First-principles data

compound	symmetry	experiment	functional	remark	result
trigonal LuInGa2O6	No. 164	-	PBEsol	without LO-TO splitting	highest-frequency Γ mode without LO–TO splitting 681 cm^-1
MgZnO2	Cm	Mg0.5Zn0.5O (alloy): band gap 4.5 eV (film, metastable solid solution)	HSE06@PBE	-	calculated band gap Eg 3.6 eV